PbSbO3 (Fm-3m) by PBE (remark: doubtful: it includes the strain energy of another functional's geometry) -> formation energy -1.1 eV per atom
germanium monosulfide (R3m), (0001) in-plane biaxial strain of -3% by MACE-MPA-0 (machine-learned potential) (remark: doubtful: it relaxed to a cell whose proportions differ from the given one's by over 8%; without LO-TO splitting) -> highest optical phonon frequency at Γ 243 cm⁻¹
FeCoPt2 (Cmmm), +3% shear strain between [001] and [010] by PET-OMat-S (machine-learned potential) -> E_strained − E_unstrained 4.306 meV per atom, stress in shear 3.336 GPa
TaInF5 (Immm) by LDA -> formation energy -2.3 eV per atom
Cu2ZnSnS3Se (P1), +2.4% uniaxial strain along [010] by PBE0 -> calculated smallest direct gap 1.841 eV
CdHgZnS₃ (P3m1), (0001) in-plane biaxial strain of -1% by PET-MAD-S 1.6 (machine-learned potential) -> volume per atom 23 Å3/atom
FeYAsS (P4/nmm) by PBE -> net magnetization 0.5 μB/atom
MgSnZn₂O₄ (Cm), uniaxial [001] strain of +4.5% by LDA -> CBM effective mass 0.22 m0
MgPb2SSe2 (P-3m1) by PBE -> volume per atom 26 Å3/atom
CuZn₅O₆ (Cm) by MACE-MPA-0 (machine-learned potential) -> frequency of the lowest Γ-point optical mode (negative values denote imaginary frequencies) 71.59 cm⁻¹
indium(I) iodide (Cmcm) by MACE-MPA-0 (machine-learned potential) (remark: without LO-TO splitting) -> highest optical phonon frequency at Γ 76 cm⁻¹
Au3Ag4In5 (Cm), -2.25% biaxial strain in the (010) plane by r2SCAN -> first-shell Au bond distance (max.) 3.060 Å, (010) out-of-plane strain 2.406 %
Ta₂TiSi₆ (C222) by optB88-vdW -> N(E) within ~0.2 eV of E_F 0.246 states/eV per atom
CdSiN₂ (R3m), under an applied pressure of 8 GPa by MACE-MPA-0 (machine-learned potential) -> volume per atom 12 Å3/atom
CdMnZnS₃ (Imm2) by PBEsol (remark: doubtful) -> directionally averaged hole effective mass (harmonic mean) 2.425 m0
Sr₃HfZr₂O₉ (P4/mmm) by rev-vdW-DF2 -> CBM effective mass 0.49 m0
2H-molybdenum ditelluride, under an applied pressure of 1.5 GPa by r2SCAN+rVV10 -> directionally averaged hole effective mass (harmonic mean) 1.296 m0
Hf₂Te₃Se, 2D sheet by PBE -> calculated bandgap 0.0 eV
body-centered cubic tantalum by LDA -> incompressibility 223 GPa [experiment: bulk modulus 197 GPa (polycrystal, 293 K)]
AsGa₂BN₄ (Pm), constrained to the InGa₂BN₄ lattice by optB88-vdW -> CBM effective mass 0.43 m0
In2AlP2As (P3m1) by GFN1-xTB (tight binding) -> elastic stiffness c44 18.26 GPa, Poisson's ratio (Voigt–Reuss–Hill average) 0.352, H_V (empirical estimate) 3.189 GPa, longitudinal sound velocity v_l (polycrystalline) 4.567 km/s, transverse acoustic velocity v_T in polycrystalline form 2.182 km/s, elastic Debye temperature θ_D 251.4 K
MoSeTe (P6̄m2) by PET-MAD-S 1.6+D3(BJ) (machine-learned potential) -> frequency of the lowest Γ-point optical mode (negative values denote imaginary frequencies) 21.31 cm⁻¹
TiVO₄ (P2₁/c) by PBEsol -> volume per atom 10 Å3/atom
CuIn (P4/mmm) by r2SCAN -> N(E) within ~0.2 eV of E_F 0.335 states/eV per atom
Mn₂Fe₂N (Cmmm), uniaxial [001] strain of -1.5% by PBEsol -> first-shell Mn bond distance (max.) 1.933 Å, mean ε_trans 0.343 %
TaVCN (R3m) by PET-OMat-S (machine-learned potential) -> volume per atom 10 Å3/atom
Zn6SeS2Te3 (P31m) by PET-OMat-S (machine-learned potential) -> frequency of the lowest Γ-point optical mode (negative values denote imaginary frequencies) 44.81 cm⁻¹
Fe4SeTe3 (P-6m2) by r2SCAN -> net magnetization 1.1 μB/atom
Ca2BiTaO6 (P21/c) by PBEsol -> calculated smallest direct gap 0.152 eV
ScSbSeTe₂ (R3m) by PBE+D3(BJ) -> formation energy -0.8 eV per atom
LaBiAl₂O₆ (P4₂/mcm), under an applied pressure of 8 GPa by r2SCAN -> directionally averaged hole effective mass (harmonic mean) 0.830 m0
InGa₂Al₂P₅ (R3m) by PBE -> CBM effective mass 0.12 m0